[r2SCAN+rVV10] a-Si3N4, reaction Si-N + H2 → Si-H + H-N of one molecule with one Si-N bond, molecule still intact beside one typical 1.75 Å bond, original first shell of the target Si: 4 N, of the leaving N: 3 Si at 113° and 123° to the bond (remark: a learned potential made the glass): distance between the attacked Si and the leaving N = 1.74 angstrom, distance between the attacked Si and the attacking H of the molecule = 2.75 angstrom, internuclear distance r between the attacking and transferred H atoms of the molecule = 0.75 angstrom, distance between the leaving-group nitrogen and the transferring hydrogen = 4.28 angstrom
[r2SCAN+rVV10] amorphous Si4O5N2, reaction Si-N + HF → Si-F + H-N of one molecule with one Si-N bond, at one 1.62 Å bond picked for a low transition state, with the attacked Si bonded to 3 N and 1 O, and the leaving N to 2 Si at an angle of 142° to the bond, with the molecule beside it, before it reacts (remark: a learned potential made the glass): distance between the attacked Si and the leaving N = 1.64 angstrom, Si···F separation of the attacked centre and the guest molecule's F = 4.05 angstrom, distance between the F of the molecule and the transferred H = 0.97 angstrom, distance between the leaving-group nitrogen and the transferring hydrogen = 1.71 angstrom